| formula | theory | remark | solute segregation energy from the preferred site in bulk rhodium (negative for binding) [eV] |
|---|---|---|---|
| C diffusion along the Σ9 (221)[1-10] symmetric tilt grain boundary in fcc Rh | DFT-r2SCAN | this method missed its lab check | -0.65 |